{"compound": "HgIn2SeTe3", "space_group": "P1, triclinic", "method": "PET-OMat-S (machine-learned potential)", "E_f [eV per atom]": -0.34}
{"compound": "CuNi2Si", "space_group": "P4/mmm, tetragonal", "method": "optB86b-vdW", "E_f [eV per atom]": -0.32}
{"compound": "Zr6MoSn", "space_group": "Pm-3, cubic", "method": "HSE06 hybrid DFT", "E_f [eV per atom]": -0.07}
{"compound": "TaHfMoP3", "space_group": "R3", "method": "GGA-PBEsol", "E_f [eV per atom]": -1.01}
{"compound": "RuIr3", "space_group": "I4/mmm, tetragonal", "method": "vdW-DF-cx", "E_f [eV per atom]": -0.03}
{"compound": "Ca3LaFe4C4", "space_group": "I4mm, tetragonal", "method": "MACE-MPA-0 (machine-learned potential)", "E_f [eV per atom]": -0.16}
{"compound": "Ba2Mn2Ni2Sb3As", "space_group": "C2, monoclinic", "method": "vdW-DF-cx", "remark": "doubtful: it includes the strain energy of another functional's geometry", "E_f [eV per atom]": -0.48}
{"compound": "Mg2Zn3S5", "space_group": "I4/mmm, tetragonal", "method": "HSE06 hybrid DFT", "remark": "doubtful: it includes the strain energy of another functional's geometry", "E_f [eV per atom]": -1.02}
{"compound": "GaSiO3", "space_group": "P-31m, trigonal", "method": "MS2", "remark": "doubtful: it includes the strain energy of another functional's geometry", "E_f [eV per atom]": -2.22}
{"compound": "Mg2CdZn2Se5", "space_group": "R3m, rhombohedral", "method": "r2SCAN meta-GGA", "E_f [eV per atom]": -1.06}
{"compound": "Mg2Cd3S4Se", "space_group": "R3m, rhombohedral", "method": "GGA-PBEsol", "E_f [eV per atom]": -0.92}
{"compound": "Zr2InAl", "space_group": "P4/mmm, tetragonal", "method": "r2SCAN+SOC", "E_f [eV per atom]": -0.48}
{"compound": "As4Te4SeS", "space_group": "P2/m, monoclinic", "method": "DFT-LDA", "E_f [eV per atom]": -0.10}
{"compound": "Al4AsBi3", "space_group": "Pmm2, orthorhombic", "method": "r2SCAN meta-GGA", "E_f [eV per atom]": -0.13}
{"compound": "WPtMo2S8", "space_group": "P-6m2, hexagonal", "method": "MACE-MPA-0 (machine-learned potential)", "remark": "doubtful: it includes the strain energy of another functional's geometry", "E_f [eV per atom]": -0.59}
{"compound": "Hf2Sn", "space_group": "I4/mcm, tetragonal", "method": "OFR2", "E_f [eV per atom]": -0.32}